DFT results

PBEsol (partly with r2SCAN force constants) + T-matrix and Boltzmann transport predicts that Er on Al's site in α-Al2O3 [R-3c] (neutral, 1e20 defects/cm³, 300 K, relaxation-time approximation) (remark: the same calculation in r2SCAN missed its lab check; may not be converged in the phonon mesh) has a vibrational frequency below which modes carry 50% of the phonon heat flux of 5.4 THz and a phonon MFP at 50% thermal conductivity accumulation of 26 nm.

B2GP-PLYP-D3(BJ)//ωB97X-D3(BJ) gives the vapor-phase elimination of atomic Br from CH$_{2}$Br$_{2}$ to give CH$_{2}$Br (remark: not checked against measurements) a bond strength (BDE, 0 K) of 2.68 eV.

rev-vdW-DF2//r2SCAN+rVV10 predicts that the reaction PH3(g) → PH2* + H* (dissociative adsorption; PH2 goes to the Si atom and H to the Sb atom) at the two atoms of one dimer (bare Si and bare Sb) on adsorbate-free Si(001)-(2×1) (slab model with a 2.36 nm² lateral cell) (remark: not checked against measurements) has a reaction energy ΔE, separated reactants → product of -0.53 eV.

DFT-HSE06 gives an O vacancy near the interface of m-HfO$_{2}$(001) on a-SiO$_{2}$ (depth 3.4 Å into m-HfO$_{2}$ measured from interface 1, 3 Hf neighbours) (remark: one site in one model; this method missed its lab check) an isotropic HFCC (177Hf) of the atom with the largest spin population, charge state -1 of -2.5 MHz.

DFT-r2SCAN predicts that La on Zr's site in a stack of monoclinic ZrO2(010) between TiN(001) electrodes with 5.5 more O per nm² (8.5 Å from the electrode's outer plane at interface 1, in the monoclinic ZrO2, at a site bonded to 7 O, 9.2×10¹³ per cm²) (remark: one site in one model; not checked against measurements) has an E$_{form}$ at the electrode E$_{F}$ vs. dhcp La and hcp Zr of 1.41 eV.

PBE0-D3(BJ) predicts that the gas-phase reaction Cu(dmae)2 → Cu(dmae) + dmae (dmae: 2-dimethylaminoethoxo) has an initial-state Cu-O bond length for the ligand that is lost of 1.865 Å, an initial-state Cu-N bond length for the ligand that is lost of 2.063 Å, a Wiberg-Mayer bond order to the leaving group (total) of 0.64, a net Bader charge on the leaving group in the reactant of -0.55 e and a vertical electronic dissociation energy (unrelaxed fragments) of 413 kJ mol⁻¹.

scalar-relativistic r2SCAN gives a pair of neutral Co and Ba atoms in vacuum (lowest-lying state found, taken as positive with the positive pole at Ba) a μ(R = 1.3 Å) of 4.65 D, a μ(R = 1.4 Å) of 5.03 D, a μ(R = 1.5 Å) of 5.26 D, a μ(R = 1.6 Å) of 5.38 D, a μ(R = 1.8 Å) of 5.50 D and a μ(R = 2 Å) of 4.82 D.

PBE0-D3(BJ)//ωB97X-D3(BJ) gives the gas-phase dissociative electron attachment e⁻ + APTES → CH3CH2OSi(CH2CH2)(OCH2CH3)2⁻ (rearranged) + CH2NH2 (parent molecule: (3-aminopropyl)triethoxysilane) (remark: not checked against measurements) a 0 K thermochemical limit for the reaction of 2.68 eV.

DFT-r2SCAN gives an O atom (bonded to 1 Ga and 3 Zn; 2.72 Å from the defect) at an O vacancy holding two H (charge 0; as two H on metals; the missing O was bonded to 2 In and 1 Ga; nearest metals Ga at 1.8 Å, In at 2.1 Å, Zn at 3.0 Å, In at 3.2 Å and Zn at 3.4 Å) in amorphous In-Ga-Zn oxide (In:Ga:Zn = 5:1:6) (remark: such values missed their lab check; a learned potential made the glass; includes a lasting rearrangement of the glass) a C_Q(¹⁷O) of 4.08 MHz and a quadrupolar asymmetry parameter η$_{Q}$ of 0.54.

RPBE//rev-vdW-DF2 gives C$_{2}$H$_{4}$/C49-TiSi$_{2}$(021) (Si-terminated, a < c < b) (remark: the same calculation in rev-vdW-DF2 missed its lab check on binding energies) a harmonic Gibbs free energy of adsorption at 10 Pa and 200 °C of 0.72 eV, a harmonic Gibbs free energy of adsorption at 10 Pa and 300 °C of 0.98 eV and a harmonic Gibbs free energy of adsorption at 10 Pa and 400 °C of 1.23 eV.

r2SCAN+rVV10 predicts that an N atom (in C9H24HfN3; bonded to 2 C and Hf) of the adsorbed product of the step Hf(NEtMe)4 → Hf(NEtMe)3* + NEtMe* on bare wurtzite ZnO(10-10) (coverage 0.75 per nm²) (remark: the product may have lower forms) has a minimum bond distance r$_{min}$(N–C) of 1.45 Å, a d$_{max}$(N–C) of 1.46 Å, a length of the N–Hf bond of 2.08 Å and a vertical distance above the highest heavy atom of the adsorbate-free surface of 3.8 Å.

DFT-PBEsol gives a random distribution of interstitial oxygen in Ru [#194] (12.0 for every 100 atomic sites of the perfect crystal) a root mean square deviation (RMSD) of atomic positions from the lattice sites of 0.23 Å, a largest principal strain against the perfect crystal at equal volume (in any cell, uncertain by up to 2 points) of 2.3 % and an average interstitial–Ru coordination number of 4.